formula & space group & case & functional & remark & result \\
\hline
InGaZnO$_{4}$ quenched into the amorphous state at 270 K ps⁻¹ & - & Ga atom (bonded to 4 O; 3.90 Å from the defect) at an O vacancy (charge 0; the missing O was bonded to 2 In and 1 Ga; nearest metals In at 1.7 Å, In at 1.8 Å, Ga at 2.4 Å, Ga at 3.5 Å and In at 3.7 Å) & r2SCAN & such values missed their lab check; a learned potential made the glass; includes a lasting rearrangement of the glass & NQCC C_Q for Ga-71 -13.7 MHz; quadrupole asymmetry parameter η 0.43 \\
α-quartz silicon dioxide & P3$_{2}$21 & C$_{\mathrm{Si}}$–H$_{\mathrm{i}}$ complex, ground-state structure at each charge state q & DD-r2SCAN & not checked against measurements & lowest principal value of the elastic dipole tensor for q = +1, E$_{F}$ = E$_{VBM}$ (positive = expansive) -7.3 eV; intermediate principal double-force moment of the defect (elastic dipole, positive = expansive), charge +1, Fermi level at the top of the valence band -6.2 eV; maximum principal elastic dipole, charge +1, E$_{F}$ − E$_{VBM}$ = 0 (positive for expansion) 2.5 eV \\
CH$_{2}$CH on Ru(0001) & - & - & optB88-vdW//rev-vdW-DF2 & the same calculation in rev-vdW-DF2 missed its lab check & ΔE$_{f}$ [CH$_{4}$(g)/H$_{2}$(g) reference] 1.32 eV \\
hydroxylated monoclinic HfO2(001), with 7.6 bridging OH per nm² & - & band of the antisymmetric deformation of CH3 bonded to Si (6 modes per cell) at the reacting site after the step O-H* + SiMe3(NMe2) → O-SiMe3* + HNMe2, 1.1 nm² cell & rev-vdW-DF2 & not checked against measurements; the product may have lower forms & IR intensity per cell with the field normal to the surface 7.0 km/mol \\
c-silicon & - & Ge$_{\mathrm{Si}}$–H$_{\mathrm{i}}$ complex, charge +1, atom: Ge with 1 H at 1.66 Å and 3 Si at 2.38 Å, part of the defect & r2SCAN ΔSCF & such values missed their lab check; one k-point can split like atoms by about 0.3 eV & initial-state term of ΔE$_{B}$(Ge 2p) (reference: Ge on the Si site, defect charge 0) 1.01 eV \\
amorphous In-Ga oxide (In:Ga = 3:1) & - & In atom (neighbours O at 2.06, 2.06, 2.20, 2.22, 2.37 and 2.58 Å; nearest metal Ga at 3.05 Å; 4.5 Å from the defect) at an O vacancy (charge +1; the missing O was bonded to 3 In and 1 Ga; nearest metals Ga at 1.7 Å, In at 1.9 Å, In at 2.4 Å, In at 3.2 Å and Ga at 3.4 Å) & LAK on r2SCAN geometries & not checked against measurements; a learned potential made the glass; it may ionize in a larger cell; the isotropic part lacks core polarization; this form is never the stable one in HSE06 & ¹¹⁵In hyperfine tensor average (A$_{xx}$ + A$_{yy}$ + A$_{zz}$)/3 150 MHz; principal value of A(¹¹⁵In) with the smallest magnitude 145 MHz; middle eigenvalue of the In-115 hyperfine matrix (ordered by magnitude) 145 MHz; ¹¹⁵In A-tensor principal value (largest by absolute value) 159 MHz \\